Calculated properties

| Formula | Space group | System | Theory | Remark | Result |
|---|---|---|---|---|---|
| clean Si(100)-p(2×2) surface with asymmetric dimers | - | Cl atom (bonded to Si of the surface) of reacted TaCl5 (split into Cl4Ta (on Si) and Cl (on Si)), coverage 0.85 per nm² | HSE06 ΔSCF on r2SCAN+rVV10 geometries | not checked against measurements; other products may be lower | core-level Cl 2p3/2 binding-energy shift relative to Cl bonded to Ta in gaseous TaCl5, a mean over 5 such atoms -2.07 eV |
| ZnTe | F-43m | Cl on Te's site next to P on Te's site, charge 0, Cs symmetry, local vibrational mode: the highest of 9, mainly a stretch of Zn-P | r²SCAN | - | harmonic vibrational wavenumber 372 1/cm; vibrational wavenumber in the harmonic approximation using a cell with 64 sites and a single k point 372 1/cm |
| YAG (Y3Al5O12) | - | Pd atom occupying an Al lattice site, on the 16a site with 6 O neighbours at a mean 1.92 Å | HSE06 | less sure for a partly filled d or f shell; the host's gap may be too narrow | (2-/3-) level relative to the valence band maximum 5.55 eV; (2-/3-) level's depth below the conduction band minimum 0.74 eV |
| SiHCl3 adsorbed on a free monolayer of h-BN | - | coverage 0.74 per nm², intact | RPBE-D3//r2SCAN+rVV10 | not checked against measurements | adsorption energy, negative when adsorption is favourable -0.33 eV |
| clean Rh(111) surface after uptake of 12.1 S atoms/nm² | - | removal of one surface atom as Rh(g), 0.75 nm² cell | RPBE//r2SCAN+rVV10 | not checked against measurements; a rebuilt layer, which a real surface needn't reach; an upper bound; r2SCAN+rVV10's magnetism here may be an artefact | lowest removal energy found among the sites, with any ligands supplied by the surface 5.40 eV |
| initially bare Al(111), then modified (added Cl: 7.3 per nm²) | - | recoil ejection of AlCl from the surface, kick along the outward normal to the group fragment of 1 Al and 1 Cl as a whole with ligands that it shared with its neighbours, which has 8 Al-Al and 1 Cl-Al bonds to the surface and whose Al lies 5.72 Å below the highest atom, 0.83 nm² cell at 0 K, one trajectory after a recoil of 3.503 eV | r2SCAN molecular dynamics | - | largest displacement in the slab (as the fragment of 1 Al and 1 Cl comes clear) 0.76 Å |
| a-GaZnO (Ga:Zn = 2:1) | - | O atom (neighbours Ga at 1.83 Å (which has 3 O), Zn at 1.90 Å (3 O), Zn at 1.92 Å (4 O); 2.26 Å from the defect) at an O vacancy holding one H (charge 0; as H on metal; the missing O was bonded to 2 Ga and 1 Zn; nearest metals Ga at 1.7 Å, Ga at 1.9 Å, Zn at 2.0 Å, Zn at 3.1 Å and Ga at 3.3 Å) | HSE06 on r2SCAN geometries | a learned potential made the glass; it may ionize in a larger cell; this form is never the stable one in HSE06 | atomic s spin population ρs in the PAW sphere 0.004 electrons; p-orbital spin population in the atom's PAW sphere 0.041 electrons |
| 3C-SiC | - | Au atom occupying a Si lattice site, 3C polytype, charge -2, spin 1/2, about Cs symmetry, nucleus: C with 4 Si at 1.87 to 1.91 Å, 2.92 Å from the atom with the most spin, mean of 2 alike | HSE06 | - | A(¹³C) principal value (smallest in magnitude) 12.9 MHz; A(¹³C) principal value (second largest in magnitude) 13.0 MHz; ¹³C hyperfine principal value Azz (largest in magnitude) 21.7 MHz; core-polarization correction to the ¹³C Fermi-contact hyperfine coupling -2.87 MHz |
| decomposition of SiF3I* into SiF2I* and F* over the Mo/Si-terminated (110) facet of MoSi2 in its tetragonal phase | - | - | r2SCAN+rVV10//rev-vdW-DF2 | not checked against measurements | ΔEr (each adsorbed species calculated separately) -0.82 eV |
| orthorhombic NiSi | Pnma | Rh diffusing by the vacancy mechanism, on Ni's site, paired with a vacancy of Ni, axes b < a < c | optB86b-vdW on r2SCAN geometries | the same calculation in r2SCAN missed its lab check | activation energy of diffusion at a fixed vacancy concentration 2.43 eV |
| bixbyite In2O3 | Ia-3 | complex formed by an In vacancy and a Mo atom occupying an In lattice site, charge +1, spin 1/2, on the In site with 6 O at a mean 2.18 Å and the In site with 6 O at a mean 2.19 Å, about C1 symmetry, nucleus: In with 6 O at 2.11 to 2.27 Å, 2.22 Å from the atom with the most spin | HSE06 | this charge is never the stable one | Voronoi spin population of the atom -0.006 electrons; s contribution to the site's PAW-sphere spin magnetisation -0.003 electrons; p-orbital spin population in the atom's PAW sphere -0.006 electrons; Nd↑ − Nd↓ in the atom's PAW sphere -0.001 electrons |
| TaBr5 adsorbed on Si-terminated TaSi2(10-12) precovered with 13.8 H per nm² | - | 1.53 nm² cell | rev-vdW-DF2 | it may split as it lands | q_Bader(ads) -0.13 e; adsorption-induced work function shift Δφ 0.40 eV; ω_max of the adsorbate (harmonic) 258 1/cm |